| compound | symmetry | functional | mean on site force constant (Fe) [N/m] | mean on site force constant (Sn) [N/m] | mean on site force constant (Sb) [N/m] | mean on site force constant (O) [N/m] |
|---|---|---|---|---|---|---|
| tetragonal FeSnSbO6 | P4_2nm | r²SCAN+U | 239 | 418 | 559 | 240 |